BiTl in Pmma, orthorhombic was studied in r2SCAN+rVV10, where its shear modulus of elasticity equals 12 GPa and its E equals 32 GPa.